Computed values

1. reduced-density amorphous InGaZnO4 (ρ = 4.75 g cm⁻³), Ga atom (neighbours O at 1.82, 1.83 and 1.89 Å; H at 1.59 Å; nearest metal In at 3.19 Å; 1.59 Å from the defect) at an O vacancy holding one H (charge +1; as H on metal; the missing O was bonded to 2 In and 1 Ga; nearest metals Ga at 1.8 Å, In at 2.3 Å, In at 2.4 Å, Ga at 3.3 Å and Zn at 3.4 Å): r²SCAN (remark: not checked against measurements; a learned potential made the glass; without the cell's charged background, about 0.2 eV higher per unit of positive charge; with the core hole its sign may differ) Ga 1s binding energy shift in the initial-state approximation, relative to the Ga mean in the pristine film 0.30 eV, Ga 1s BE shift (initial state only, same atom, defective minus pristine) 0.37 eV